When hexagonal Bi2SnHf6 [P-62m, no. 189] (-3% uniaxial strain along [0001]) is calculated with DFT-r2SCAN, the DOS near EF (about ±0.2 eV) is 0.510 states/eV per atom, the strain energy per atom is 7.836 meV atom⁻¹ and the uniaxial stress (tension positive) is -3.386 GPa.
We ran rVV10 on rhombohedral VSrSb2 [R-3m, no. 166] and found that its DOS near EF (about ±0.2 eV) is 0.967 states/eV per atom, its mean magnitude of the group velocity on the Fermi surface is 2.111 10⁵ m/s, its spin polarization near EF is 70.33 % and its largest on-site spin moment is 1.595 μ_B.
When cubic AlAg7 [Fm-3m, no. 225] is calculated with r2SCAN+SOC, the DOS near EF (about ±0.2 eV) is 0.191 states/eV per atom.
We ran mBEEF on tetragonal Cu2RuO5 [I4mm, no. 107] (-2.4% biaxial strain in the (001) plane) and found that its DOS near EF (about ±0.2 eV) is 0.215 states/eV per atom.
We ran DFT (LDA) on tetragonal Cu8Pd [I4/mmm, no. 139] (remark: doubtful: the k-mesh, or the interpolation on it, may be too coarse) and found that its DOS near EF (about ±0.2 eV) is 0.289 states/eV per atom.
When tetragonal CdPb2SSe2 [I4mm, no. 107] (+1.6% biaxial strain in the (001) plane, other dimensions held) is calculated with DFT-PBEsol, the DOS near EF (about ±0.2 eV) is 0.082 states/eV per atom, the strain energy per atom is 5.014 meV atom⁻¹ and the average of the two in-plane principal stresses (tension taken as positive) is 2.013 GPa.
We ran DFT-HSE06 on orthorhombic ordered Ti0.75Hf0.25C [Cmmm, no. 65] (-1% biaxial strain in the (001) plane) and found that its DOS near EF (about ±0.2 eV) is 0.095 states/eV per atom.
We ran DFT-PBEsol on triclinic RuOsZr8 [P-1, no. 2] (+0.8% uniaxial strain along [001]) and found that its DOS near EF (about ±0.2 eV) is 1.097 states/eV per atom, its strain energy per atom is 0.726 meV atom⁻¹ and its uniaxial stress (tension positive) is 1.316 GPa.